Simulation summary

Q: What does r²SCAN give for AgPt₃Mg₄ (No. 166)?
A: The unscreened free-carrier plasma energy ħω_p is 6.74 eV, the lowest principal unscreened plasma frequency is 6.65 eV, the lowest-energy plasmon is 14.86 eV, the −Re(ε)/Im(ε) at a wavelength of 633 nm is 0.89, the solar absorptance of an opaque sample is 23 % and the luminous transmittance of a 10 nm thick film is 28 %.

Task: estimate the r2SCAN+rVV10 result for GaZnSr₃ (No. 63).
Answer: unscreened free-carrier plasma energy ħω_p 2.69 eV, lowest principal unscreened plasma frequency 2.53 eV, lowest-energy plasmon 9.33 eV, −Re(ε)/Im(ε) at a wavelength of 633 nm 0.77, solar absorptance of an opaque sample 36 % and luminous transmittance of a 10 nm thick film 43 %

Task: estimate the r²SCAN result for Pd₃BaP₂ (No. 12).
Answer: unscreened free-carrier plasma energy ħω_p 3.30 eV, lowest principal unscreened plasma frequency 2.07 eV, lowest-energy plasmon 12.58 eV, −Re(ε)/Im(ε) at a wavelength of 633 nm 0.42, solar absorptance of an opaque sample 44 % and luminous transmittance of a 10 nm thick film 45 %

Task: estimate the r²SCAN result for Pt₁₂ZrSc₃ (No. 123).
Answer: unscreened free-carrier plasma energy ħω_p 3.97 eV, lowest principal unscreened plasma frequency 3.51 eV, lowest-energy plasmon 12.33 eV, solar absorptance of an opaque sample 44 %, luminous transmittance of a 10 nm thick film 11 % and hyperbolic window width 0.00 eV

Q: What does r²SCAN give for CuTa₄Ge (No. 97)?
A: The unscreened free-carrier plasma energy ħω_p is 3.51 eV, the lowest principal unscreened plasma frequency is 2.78 eV, the lowest-energy plasmon is 20.14 eV, the solar absorptance of an opaque sample is 45 %, the luminous transmittance of a 10 nm thick film is 23 % and the hyperbolic window width is 0.00 eV.

Task: estimate the r²SCAN result for Pd₄Ba₃Ge₄ (No. 71).
Answer: unscreened free-carrier plasma energy ħω_p 3.35 eV, lowest principal unscreened plasma frequency 2.56 eV, lowest-energy plasmon 11.84 eV, −Re(ε)/Im(ε) at a wavelength of 633 nm 0.55, solar absorptance of an opaque sample 45 % and luminous transmittance of a 10 nm thick film 49 %

Q: What does r²SCAN give for Nb4BC2 (Cmcm)?
A: The unscreened free-carrier plasma energy ħω_p is 3.10 eV, the lowest principal unscreened plasma frequency is 2.77 eV, the lowest-energy plasmon is 22.40 eV, the −Re(ε)/Im(ε) at a wavelength of 633 nm is 0.05, the solar absorptance of an opaque sample is 42 % and the luminous transmittance of a 10 nm thick film is 22 %.

Task: estimate the r²SCAN result for Zn₂Ni₃Ta (No. 123).
Answer: unscreened free-carrier plasma energy ħω_p 5.28 eV, lowest principal unscreened plasma frequency 5.02 eV, lowest-energy plasmon 14.55 eV, −Re(ε)/Im(ε) at a wavelength of 633 nm 0.47, solar absorptance of an opaque sample 37 % and luminous transmittance of a 10 nm thick film 30 %